Computed values

Calculations on ordered Hf0.5Ti0.5VSi2 in Pm, No. 6 with DFT (LDA) yield a calculated band gap of 0.0 eV.

With PET-OMat-S (machine-learned potential), we obtain for Au3NbS2Te2 in Cmm2, No. 35 (remark: doubtful: it relaxed to a cell whose proportions differ from the given one's by over 8%) a formation energy of -0.1 eV per atom.

Calculations on ordered Ba0.5Ca0.5TiO3 in P4/mmm, No. 123 (-2.4% equibiaxial strain in (110), other strain components zero) with rigid-ion Morse (force field) yield an energy relative to the unstrained cell of 19.06 meV/atom and a mean in-plane stress, positive in tension of -11.15 GPa.

With DFT-PBE, we obtain for manganese selenide (MnSe) in R-3m, No. 166 a largest spin moment on one atom of 4.165 μB.

Calculations on ordered InP0.5As0.5 in P3m1, No. 156 with GFN1-xTB (tight binding) yield a shear modulus (Hill average) of 18.48 GPa, a Young's modulus (Hill average) of 50.28 GPa, an elastic constant C11 of 88.43 GPa, an elastic constant C12 of 47.88 GPa, an elastic constant C13 of 42.61 GPa and an elastic constant C33 of 96.14 GPa.

With SevenNet-0+D3(BJ) (machine-learned potential), we obtain for InAlPAs in P3m1 a lowest optical phonon at the zone centre (negative if imaginary) of 64.13 cm⁻¹.

Calculations on Hg3SO6 in P3121, No. 152 (biaxially strained by +2.4% in the (0001) plane) with rev-vdW-DF2 yield an energy relative to the unstrained cell of 7.535 meV/atom and a mean in-plane stress, positive in tension of 3.366 GPa.

With DFT (LDA), we obtain for intermetallic MnCo5Pd2 in P3m1, No. 156 (remark: doubtful) a density of states within about 0.2 eV of the Fermi level of 1.179 states/eV per atom, a spin polarisation near the Fermi level of -18.60 % and a largest spin moment on one atom of 1.722 μB.

With revTPSS, we obtain for 15R-SiC in R3m (-1.2% biaxial strain in the (0001) plane) a calculated smallest direct gap of 3.075 eV. As measured, unstrained SiC (3C, F-43m) has a smallest direct gap of 6.0 eV (298 K).

With PET-MAD-S 1.6 (machine-learned potential), we obtain for CuIn3As2Se2 in P-4m2 (+3% uniaxial strain along [110], other dimensions held) an energy relative to the unstrained cell of 5.491 meV/atom and a uniaxial stress, positive in tension of 2.204 GPa.

With GFN1-xTB (tight binding), we obtain for ordered WS0.75Se1.25 in Cm, No. 8 (biaxially strained by +0.75% in the (100) plane) a calculated smallest direct gap of 1.706 eV.

Calculations on NiSBr in Pmmn with vdW-DF yield a density of states within about 0.2 eV of the Fermi level of 0.649 states/eV per atom, a shear modulus (Hill average) of 15.35 GPa and a Young's modulus (Hill average) of 38.80 GPa.

Calculations on silver copper chromium selenide (AgCuCr2Se4) in Cm, No. 8 with DFT-PBE (remark: doubtful: it includes the strain energy of another functional's geometry) yield a formation energy of -0.3 eV per atom.

With DFT-PBE, we obtain for magnesium vanadium oxide (MgV2O6) in C2/m, No. 12 (under an applied pressure of 2.5 GPa) a lattice constant a of 9.693 Å, a lattice constant b of 3.387 Å, a lattice constant c of 7.129 Å, a density of 3.172 g/cm³, a mean distance to the nearest neighbour of 1.742 Å and a shortest distance from V to its first shell of neighbours of 1.640 Å.

With DFT-HSE06, we obtain for a sheet of Ga4TeSe2S a calculated smallest direct gap of 2.503 eV.

With HSE06@PBE, we obtain for lithium bismuth oxide (LiBiO3) in R-3, No. 148 (at the lattice parameters of LiNbO3) a calculated smallest direct gap of 3.032 eV. In experiments on unstrained LiBiO3 (Pccn), the optical gap is 1.8 eV (diffuse reflectance).